Task: estimate the DD-PBE0 result for H at an interstitial site in amorphous Ga-Sn-Zn oxide (Ga:Sn:Zn = 1:2:4 at. ratio) (mean over sites) (remark: a learned potential made the glass; not checked against measurements; a larger cell would probably lower r2SCAN's barrier at some sites).
Answer: lowest single-hop barrier (charge -1, from H on metal to a hydroxyl) 0.95 eV

Task: estimate the HSE06 (relaxed in HSE06) result for interstitial fluorine in amorphous gallium zinc oxide (Ga:Zn = 1:2) (mean over sites) (remark: a learned potential made the glass; not checked against measurements; a lower hop is often missed; one hop doesn't show how mobile it is).
Answer: lowest single-hop barrier (charge -1, F moves to another place) 0.87 eV